Computed values

[DD-RSH-CAM] alpha-Si3N4, Se on the N site (Se_N), Wyckoff position 6c, coordinated by 3 Si at an average distance of 1.73 Å: nearest-neighbour Se–Si distance, charge state +1 = 2.18 angstrom, off-center displacement of Se (charge state +1) = 0.61 angstrom, nearest-neighbour Se–Si distance, charge state -1 = 2.18 angstrom, off-center displacement of Se (charge state -1) = 0.49 angstrom, nearest-neighbour Se–Si distance, charge state -3 = 2.40 angstrom, off-center displacement of Se (charge state -3) = 2.10 angstrom
[DD-RSH-CAM] 3C-SiC, Se on the C site (Se_C) (remark: this charge state isn't settled): nearest-neighbour Se–Si distance, charge state +2 = 2.24 angstrom, off-center displacement of Se (charge state +2) = 0.00 angstrom, nearest-neighbour Se–Si distance, charge state +1 = 2.25 angstrom, off-center displacement of Se (charge state +1) = 0.01 angstrom, nearest-neighbour Se–Si distance, charge state 0 = 2.26 angstrom, off-center displacement of Se (charge state 0) = 0.01 angstrom